Within N12, Zr substituting for Lu (site 2 of 3) in Lu2Te3 (R-3) (1 in 12) (remark: doubtful: it includes the strain energy of another functional's geometry) is found to have a ΔE_sub of 1.41 eV. Within r2SCAN+SOC, P on the N site (PN) in GaZr3N2 (P63/mmc) (1 in 12) (remark: doubtful: it includes the strain energy of another functional's geometry) is found to have a ΔE_sub of 2.37 eV. Within r2SCAN+SOC, Cd substituting for Au (site 1 of 2) in Au4Ag3Bi (Pmma) (1 in 16) (remark: doubtful: it includes the strain energy of another functional's geometry) is found to have a ΔE_sub of -0.28 eV. Within LDA, Fe on the Co site (FeCo) in AlCo2Mn (Fm-3m) (1 in 16) (remark: doubtful: it includes the strain energy of another functional's geometry) is found to have a ΔE_sub of 0.29 eV. Within vdW-DF2, In substituting for Cr in NbCrN (P4/nmm) (1 in 8) (remark: doubtful: it includes the strain energy of another functional's geometry) is found to have a ΔE_sub of 3.01 eV. Sn substituting for Ga (site 3 of 3) in In5Ga3Sb8 (P1) (1 in 6) was studied in r2SCAN+D3(BJ)-ATM (remark: doubtful), where its ΔE_sub equals 0.78 eV. Within PET-MAD-S 1.6 (machine-learned potential), Sb substituting for Si in Sc2Rh5B2Si (P4/mbm) (1 in 4) is found to have a ΔE_sub of 0.97 eV. Within PBEsol+D3(BJ), S substituting for Te (site 2 of 2) in InGa2TeSe2 (P3m1) (1 in 8) (remark: doubtful: it includes the strain energy of another functional's geometry) is found to have a ΔE_sub of -0.89 eV. Hg on the Al site (HgAl) in AlCdAsSe (R3m) (1 in 7) was studied in PBEsol, where its ΔE_sub equals 2.01 eV. Zr on the Sc site (ZrSc) (8-fold site) in Sc5Ge3 (P63/mcm) (1 in 20) was studied in optB88-vdW (remark: doubtful: it includes the strain energy of another functional's geometry), where its ΔE_sub equals 0.34 eV. Within PET-OMat-S (machine-learned potential), Sb on the Ag site (SbAg) in AgZr2Se4 (I41/amd) (1 in 4) is found to have a ΔE_sub of 1.92 eV. Within MACE-MPA-0 (machine-learned potential), Ir on the Cu site (IrCu) in chalcopyrite CuBSe2 (1 in 8) is found to have a ΔE_sub of 2.07 eV.